DFT results

monoclinic CoCs₂SeSF (space group Cm), +2% [11-20] uniaxial strain, lateral dimensions fixed
functional: hybrid DFT (HSE06)
calculated band gap: 1.91 eV

monoclinic Cr₂Ta₂Ti₂C₃ (space group C2/m)
functional: rSCAN
remark: doubtful: it includes the strain energy of another functional's geometry
energy of formation: -0.46 eV/atom

triclinic TiCaSiGeO₇ (space group P1)
functional: DFT-PBEsol
remark: doubtful
mean electron mass: 4.42 m_e

orthorhombic GeI₃F (space group Pnma), under 4.5 GPa pressure
functional: HSE06+D3(BJ)
mean electron mass: 0.53 m_e